{"formula": "Ru4IrCu3Al6", "sg": "No. 38", "case": "+3% shear, axes [001] and [010]", "xc": "PET-MAD-S 1.6 (machine-learned potential)", "energy relative to the unstrained cell [meV/atom]": 2.000, "shear stress [GPa]": 1.644}
{"formula": "Cu2PbGeS4", "sg": "No. 82", "case": "+1.2% equibiaxial strain in (001)", "xc": "PET-MAD-S 1.6 (machine-learned potential)", "energy relative to the unstrained cell [meV/atom]": 0.830, "mean in-plane stress, positive in tension [GPa]": 0.499}
{"formula": "Al2TaNbO8", "sg": "No. 8", "case": "-4.5% strain along the [010] axis, no transverse cell relaxation", "xc": "SevenNet-l3i5 (machine-learned potential)", "energy relative to the unstrained cell [meV/atom]": 25.88, "uniaxial stress, positive in tension [GPa]": -15.72}
{"formula": "ZrWC2", "sg": "No. 187", "case": "-2% equibiaxial strain in (0001)", "xc": "PET-OMat-S (machine-learned potential)", "energy relative to the unstrained cell [meV/atom]": 15.56, "mean in-plane stress, positive in tension [GPa]": -10.90}
{"formula": "KH2PO3Te", "sg": "Cm", "case": "+1.2% uniaxial strain along [010]", "xc": "PET-MAD-S 1.6 (machine-learned potential)", "energy relative to the unstrained cell [meV/atom]": 0.274, "uniaxial stress, positive in tension [GPa]": 0.447}
{"formula": "SrCu2O3", "sg": "No. 65", "case": "-2% equibiaxial strain in (001)", "xc": "SevenNet-l3i5 (machine-learned potential)", "energy relative to the unstrained cell [meV/atom]": 12.65, "mean in-plane stress, positive in tension [GPa]": -7.678}
{"formula": "TiSnS4", "sg": "No. 74", "case": "+1% strain along the [001] axis, no transverse cell relaxation", "xc": "DFT (LDA)", "energy relative to the unstrained cell [meV/atom]": 0.435, "uniaxial stress, positive in tension [GPa]": 0.684}
{"formula": "Co3Pt2Cu3", "sg": "P4mm", "case": "+3.6% shear strain between [001] and [110]", "xc": "MACE-MPA-0 (machine-learned potential)", "energy relative to the unstrained cell [meV/atom]": 5.234, "shear stress [GPa]": 3.662}